compound	space group	theory	result
GaZnMn2	#123	DFT (r2SCAN)	calculated density 7.14 g/cm^3; ΔE vs. competing phases -14 meV atom⁻¹; cohesive energy E_c 2.88 eV atom⁻¹; electronic density of states at the Fermi level N(E_F) 0.40 per eV per atom
SnZnRb2Te4	#121	hybrid DFT (HSE06)	calculated E_g^dir 1.91 eV; bandgap calculated with spin–orbit coupling (SOC) 1.33 eV; calculated density 4.93 g/cm^3; ΔE vs. competing phases 5 meV atom⁻¹